First-principles data

At the DFT (PBEsol) level, a (111)-oriented surface of L12 TiPd3 (6.7 Å film) shows a calculated energy band gap of 0.0 eV.